Simulation summary

* D022-TiGa<sub>3</sub>: DFT (PBEsol) ΔE<sub>f</sub> -0.44 eV atom⁻¹
* WTiC<sub>2</sub> [P-6m2, No. 187]: PET-OMat-S (machine-learned potential) ΔE<sub>f</sub> -0.36 eV atom⁻¹
* SbB2N3 [Cmc21]: SevenNet-l3i5 (machine-learned potential) ΔE<sub>f</sub> -0.37 eV atom⁻¹
* MgB<sub>2</sub>ZrO<sub>6</sub> [R-3, No. 148]: DFT (PBEsol) (remark: doubtful: it includes the strain energy of another functional's geometry) ΔE<sub>f</sub> -2.86 eV atom⁻¹
* Ta3SbS10 [P4mm]: DFT (PBE) ΔE<sub>f</sub> -0.30 eV atom⁻¹
* Ta2TiVGe4 [P2/m]: DFT (PBE) (remark: doubtful: it includes the strain energy of another functional's geometry) ΔE<sub>f</sub> -0.05 eV atom⁻¹
* Al<sub>3</sub>P<sub>3</sub>As<sub>8</sub> [P-6, No. 174]: PET-OMat-S (machine-learned potential) ΔE<sub>f</sub> 0.10 eV atom⁻¹
* PbSiC2 [Pmm2]: DFT (PBEsol) ΔE<sub>f</sub> 0.85 eV atom⁻¹
* Sb2Se3 [P21/m]: PET-MAD-S 1.6 (machine-learned potential) (remark: doubtful: it relaxed to a cell whose proportions differ from the given one's by over 8%) ΔE<sub>f</sub> -0.26 eV atom⁻¹; vs experimental value: Sb2Se3 (orthorhombic, Pnma): formation enthalpy = -127 kJ/mol
* Sn<sub>5</sub>OS<sub>4</sub> [I4/mmm, No. 139]: DFT-LDA ΔE<sub>f</sub> -0.51 eV atom⁻¹
* Cu<sub>2</sub>Pt [R32, No. 155]: MACE-MPA-0 (machine-learned potential) ΔE<sub>f</sub> -0.11 eV atom⁻¹
* BaSr<sub>3</sub>Cr<sub>4</sub>O<sub>12</sub> [P1, No. 1]: PBE+U ΔE<sub>f</sub> -2.57 eV atom⁻¹
* CaZrP<sub>2</sub> [R-3m, No. 166]: DFT-LDA ΔE<sub>f</sub> -1.37 eV atom⁻¹
* Be<sub>5</sub>CdO<sub>6</sub> [Cm, No. 8]: DFT-LDA ΔE<sub>f</sub> -2.62 eV atom⁻¹
* Bi<sub>4</sub>S<sub>3</sub>Te<sub>3</sub> [R3m, No. 160]: PBE+D3(BJ) ΔE<sub>f</sub> -0.36 eV atom⁻¹
* Co<sub>3</sub>Pt<sub>2</sub>Mn [P4/mmm, No. 123]: PET-OMat-S (machine-learned potential) ΔE<sub>f</sub> -0.04 eV atom⁻¹
* Ti<sub>2</sub>VWSi<sub>8</sub> [C222, No. 21]: DFT (PBE) ΔE<sub>f</sub> -0.46 eV atom⁻¹
* AgCu<sub>3</sub>OS [R3m, No. 160]: MACE-MPA-0 (machine-learned potential) (remark: doubtful: it relaxed to a cell whose proportions differ from the given one's by over 8%) ΔE<sub>f</sub> -0.26 eV atom⁻¹
* InGaAl2PAs3 [Amm2, no. 38]: PW91 (remark: doubtful: it includes the strain energy of another functional's geometry) ΔE<sub>f</sub> -0.40 eV atom⁻¹
* CsPbCl<sub>2</sub>I [Pmmm, No. 47]: TPSS (remark: doubtful: it includes the strain energy of another functional's geometry) ΔE<sub>f</sub> -1.39 eV atom⁻¹
* carbon dioxide [C2/c, No. 15]: SevenNet-0 (machine-learned potential) ΔE<sub>f</sub> -0.81 eV atom⁻¹
* GaAl<sub>3</sub>B<sub>2</sub>N<sub>6</sub> [Cm, No. 8]: DFT-LDA ΔE<sub>f</sub> -1.27 eV atom⁻¹
* K<sub>3</sub>NaW<sub>2</sub>O<sub>6</sub> [P-3, No. 147]: r2SCAN meta-GGA ΔE<sub>f</sub> -1.93 eV atom⁻¹
* ilmenite-type lithium niobate [R-3, No. 148]: MACE-MPA-0 (machine-learned potential) ΔE<sub>f</sub> -2.63 eV atom⁻¹; vs experimental value: LiNbO3 (R3c): formation enthalpy = -1338 kJ/mol, or -2.774 eV/atom